First-principles data

| crystal | case | method | remark | shortest I(adsorbate)–Hf(surface) bond length [Å] | d_max(I–Hf) to the surface [Å] | height h above the top non-H atom of the adsorbate-free slab [Å] |
|---|---|---|---|---|---|---|
| bare monoclinic HfO2(-111) | I atom (bonded to 2 Hf of the surface) of reacted TiI4 (split into I3Ti (on Hf and O) and I (on Hf)), coverage 0.76 per nm² | r2SCAN+rVV10 | other products may be lower | 2.94 | 3.35 | 1.4 |